Computed values

| formula | symmetry | system | method | Na nearest-neighbour distance at the dislocation core (q = +1) [Å] | Löwdin charge on Na at the dislocation core in charge state +1 [e] | Hirshfeld μ(Na), core site, charge state +1 [μ_B] | distance r from the core center, most stable site, charge state +1 [Å] | ΔV/V (Voronoi) of its most favorable site in the clean core (q = +1) [%] |
|---|---|---|---|---|---|---|---|---|
| Ga1 N1 | P63mc | Na_Ga at an a-type edge threading dislocation, Burgers vector 1/3⟨11-20⟩, line along [0001], glide plane (1-100), core structure: 5/7 ring, one defect per 10.4 Å of line | r²SCAN | 2.11 | 0.82 | 0.01 | 1.3 | 13.2 |